DFT results

At the DFT (LDA) level, UNTe (P4/nmm) (remark: doubtful: it relaxed to a cell whose proportions differ from the given one's by over 8%) shows a formation energy of -1.32 eV/atom.
At the DFT (r2SCAN) level, MoHf2Cd (P4/mmm) shows a formation energy of -0.13 eV/atom.
According to DFT (r2SCAN), copper niobate (CuNb2O6) (P42/mnm) has a formation energy of -2.37 eV/atom.
According to DFT (LDA), Zn3Hg2Se4Te (R3m) (remark: doubtful: it includes the strain energy of another functional's geometry) has a formation energy of -0.32 eV/atom.
According to revTPSS, Ti2MgHfSb2 (I4mm) (remark: doubtful: it includes the strain energy of another functional's geometry) has a formation energy of -0.45 eV/atom.
According to DFT-PBEsol, CuYO3 (Pm-3m) has a formation energy of -1.94 eV/atom.
According to revTPSS, ordered Mg0.25Hg0.75S (R3m) (remark: doubtful: it includes the strain energy of another functional's geometry) has a formation energy of -0.42 eV/atom.
At the r²SCAN+rVV10 level, Al2K2O2TeS (Pmm2) (remark: doubtful: it includes the strain energy of another functional's geometry) shows a formation energy of -1.67 eV/atom.
At the hybrid DFT (HSE06) level, Sr2ScO3F (P4/nmm) shows a formation energy of -3.43 eV/atom.
According to DFT (r2SCAN), Mg2HfPO6 (R3) has a formation energy of -2.73 eV/atom.
At the hybrid DFT (HSE06) level, Y4SiPTeSe (Imma) (C2/m atomic arrangement with 100% mixed pairs) (remark: doubtful: it includes the strain energy of another functional's geometry) shows a formation energy of -1.59 eV/atom.
According to MS1, silver indium selenide (AgInSe2) (Imma) (remark: doubtful: it includes the strain energy of another functional's geometry) has a formation energy of -0.27 eV/atom. When AgInSe2 (I-42d) is measured, the formation enthalpy is -241.8 kJ/mol.
At the DFT-PBEsol level, Nb2MgB6 (P6/mmm) shows a formation energy of -0.64 eV/atom.
At the PET-OMAD-S+D3(BJ) (machine-learned potential) level, In2CuAuSe2Te2 (C2) shows a formation energy of -0.15 eV/atom.
At the PET-MAD-S 1.6 (machine-learned potential) level, AgCd2InSe4 (Cm) shows a formation energy of -0.62 eV/atom.
At the SCAN+rVV10 level, Sn3TaS5Te3 (P3m1) shows a formation energy of -0.29 eV/atom.
At the hybrid DFT (HSE06) level, Sc8AsP3Se4 (R-3m) shows a formation energy of -1.81 eV/atom.
At the MACE-MPA-0 (machine-learned potential) level, AlBPSb (Pm) shows a formation energy of 0.00 eV/atom.
According to RPA@r²SCAN, Al2CrTi3C2 (P3m1) has a formation energy of -0.60 eV/atom.
At the MACE-MPA-0 (machine-learned potential) level, SnRuLaSi (P21/m) shows a formation energy of -0.76 eV/atom.
According to DFT (r2SCAN), Ga4CdAs4Se (Cm) has a formation energy of -0.49 eV/atom.
At the r²SCAN+D3(BJ) level, Y3ScIn4O12 (Pm) shows a formation energy of -2.84 eV/atom.
At the DFT-PBEsol level, Ca2YRuO6 (C2/m) (remark: not the ground state) shows a formation energy of -2.54 eV/atom.
At the PET-OMat-S (machine-learned potential) level, Mo3NbCN3 (P3m1) shows a formation energy of -0.49 eV/atom.